Crystal & System & Functional & Remark & Lower bound on log10 of the ratio of the uptake rate on bare Si to that on dried SiO$_2$ at 400 °C & Lower bound on log10 of the ratio of the uptake rate on bare Si to that on dried SiO$_2$ at 500 °C & Lower bound on log10 of the ratio of the uptake rate on bare Si to that on dried SiO$_2$ at 600 °C & Upper limit of log10 uptake-rate selectivity for bare Si over dried SiO$_2$ at 400 °C & Upper limit of log10 uptake-rate selectivity for bare Si over dried SiO$_2$ at 500 °C & Upper limit of log10 uptake-rate selectivity for bare Si over dried SiO$_2$ at 600 °C \\
\hline
bare Si(100), with buckled dimers (p(2×2)) versus dried amorphous SiO2, with strained, exposed Si and 1.4 free OH per nm² & initial uptake of (tert-butyl)phosphine with no inhibitor, precursor pressure of 10 Pa & transition-state theory on rev-vdW-DF2//r2SCAN+rVV10 (no better than guessing on published processes) & this method missed its lab check on sticking probabilities; first steps on ideal surfaces, not a film's selectivity; one patch of a glass that a learned potential made; the limits are for a further step that takes 1 s or no time; the slab has a lower form; this approach missed its lab check on selectivity; uptake on bare Si may be too low & -0.3 & -0.7 & -0.6 & 9.0 & 10.0 & 10.8 \\